Simulation summary

At the r2SCAN ΔSCF on r2SCAN+rVV10 geometries level, a surface O atom (bonded to 2 Zn, and to Si of the adsorbate; 0.2 Å above the adsorbate-free surface's top heavy atom) beside reacted SiH2I2 (split into H2ISi (on O and Zn) and I (on Zn)) on bare wurtzite ZnO(10-10) surface (0.75 nm⁻² coverage) (remark: its lab check passed, but had no case like this; other products may be lower) shows a core-level O 1s binding energy (from the vacuum level of the adsorbate-free surface, calibrated to one measured line) of 536.57 eV, a core-level O 1s binding-energy shift (relative to the substrate's own line) of 1.11 eV, an initial-state part of the O 1s shift (relative to the substrate's own line) of 0.49 eV and a final-state (screening) part of the O 1s shift (relative to the substrate's own line) of 0.62 eV.

At the HISS level, B on N's site in BN (F-43m) (net spin 0 μB at charge +4 and 1 μB at charge +3) (remark: one charge is never the lowest (negative U); an unsure charge correction) shows a mass-weighted displacement ΔQ between the charge states (+4/+3) of 1.81 amu^½ Å and a largest displacement of an atom between the charge states (+4/+3) of 0.36 Å.

According to rev-vdW-DF2, subsurface interstitial Si under the Al-terminated γ-TiAl(110) surface (indices of the four-atom cell, 1.5 Si atoms/nm², most stable site 2.15 to 5 Å deep) (remark: this method missed its lab check on pure metals; a whole plane shifted sideways, so it may depend on the slab's size; metastable, as a structure with a displaced host atom lies over 1 eV lower) has an absorption energy (Si taken from solid Si, negative if exothermic) of 2.95 eV.

At the ωB97M-V/SMD//B3LYP-D4 level, the aqueous cleavage of the Zr-O bond of Zr(OH)3-OZr(OH)3 (a cluster model of ZrO2) by water (3 further explicit waters, in pure water, hydrolysis) (remark: this method missed its lab check; the change with temperature is unreliable; the metal has fewer neighbors than in many solids, so may react far more easily than its film; the metal may hold too few waters; ωB97M-V's barriers on metals are below measured ones; forms with a further bridge, which can be much lower, were left out) shows a Gibbs energy barrier at 80 °C (largest rise from the reactants or any minimum reached first) of 54.4 kJ/mol, a log10 of the Eyring rate per bond in s⁻¹ (80 °C, in pure water) of 4.8, a Gibbs energy barrier at 160 °C (largest rise from the reactants or any minimum reached first) of 56.8 kJ/mol and a log10 of the Eyring rate per bond in s⁻¹ (160 °C, in pure water) of 6.1.

According to HISS, substitutional N on an O site near the amorphous HfO2/amorphous In3GaZn2O8 interface (site with 1 Ga, 2 In and 1 Zn neighbors in amorphous In3GaZn2O8, 6.4 Å away from interface 1) (remark: one site in one model; a metastable level in HSE06; includes a wider rearrangement of the stack; not converged with the cell's size; its depth differs with its charge; the same calculation in HSE06 missed its lab check) has a transition level above valence band of amorphous In3GaZn2O8 (+4/+3) of 1.91 eV.

According to harmonic transition-state theory on optB88-vdW//rev-vdW-DF2, the reaction Al(CH3CH(CH2)CH3)(Me-amd)* → Al(CH3CH(CH2)CH3)* + Me-amd* on Al/Cu-terminated θ-CuAl2(101) (Me-amd: N,N'-dimethylacetamidinate) (remark: the same calculation in rev-vdW-DF2 missed its lab check on barriers; DFT didn't follow the whole path) has a log10 of the forward rate constant in s⁻¹ (200 °C) of 4.3, a log10 of the forward rate constant in s⁻¹ (300 °C) of 5.6, a log10 of the forward rate constant in s⁻¹ (400 °C) of 6.6 and a log10 of the backward rate constant in s⁻¹ (300 °C, per site at unit coverages) of 9.3.

At the r2SCAN+rVV10 level, the polar Pca2₁ phase of Hf0.75Zr0.25O2 with 12.5 cat.% Gd and compensating vacancies on 3.12% of O sites (zero external stress, random alloy modelled by one Hf21Zr7Gd4O62 SQS) shows a mean Born effective charge of Gd of 4.01 e, a mean Born effective charge of Hf of 5.15 e, a mean Born effective charge of Zr of 5.28 e and a mean Born effective charge of O of -2.60 e.

According to r2SCAN, an O atom (neighbours In at 2.17 Å (which has 5 O), In at 2.18 Å (4 O), In at 2.26 Å (6 O), In at 2.30 Å (6 O); 3.77 Å from the defect) at an O vacancy (charge 0; the missing O was bonded to 2 In and 1 Zn; nearest metals In at 1.5 Å, In at 1.9 Å, Zn at 2.1 Å, Zn at 3.6 Å and In at 3.6 Å) in amorphous indium zinc oxide with an atomic In:Zn ratio of 2:1 (remark: not checked against measurements; a learned potential made the glass; includes a lasting rearrangement of the glass; with the core hole its sign may differ) has an initial-state O 1s binding-energy shift (relative to its element's mean in the defect-free film) of -0.08 eV and an initial-state O 1s binding-energy shift (relative to the same atom without the defect) of -0.20 eV.

At the rev-vdW-DF2//r2SCAN+rVV10 level, MeOH adsorbed on α-quartz SiO2(0001) with 9.7 F per nm² (coverage 0.70 × 10¹⁴ cm⁻², molecular state) (remark: not checked against measurements) shows an adsorption energy (negative if bound) of -0.37 eV.

According to r2SCAN, Al on Y's site next to a vacancy of Y in cubic Y2O3 (Ia-3) (charge -3, on the Y site with 6 O at 2.28 Å and the Y site with 6 O at 2.25 to 2.33 Å, atom: O with 3 Y at 2.14 to 2.25 Å, 2.6 Å from the defect) has a Bader charge of O (ground state) of -1.42 e and a change in the Bader charge of O (from the perfect crystal) of 0.05 e.

According to DD-PBE0 on HSE06 geometries, In on Hf's site next to Ta on Hf's site in monoclinic HfO2 (P21/c) (charge +1, spin 1/2, about C1 symmetry) has a net spin on all the Hf atoms of -0.03 electrons, a net spin on all the In atoms of 0.00 electrons, a net spin on all the O atoms of 1.03 electrons and a net spin on all the Ta atoms of 0.00 electrons.

At the ωB97X-D3(BJ) level, the insertion channel of the gas-phase SiHCl + SiF4 reaction leading to SiHClFSiF3 shows a Si-F distance (broken bond, in the product) of 3.21 Å, a Si-F Mayer bond order (broken bond, in the product) of 0.00, a Si-Si distance (new bond in the product) of 2.33 Å, a Si-Si Mayer bond order (new bond in the product) of 0.90, a Si-F distance (new bond in the product) of 1.60 Å and a Si-F Mayer bond order (new bond in the product) of 1.13.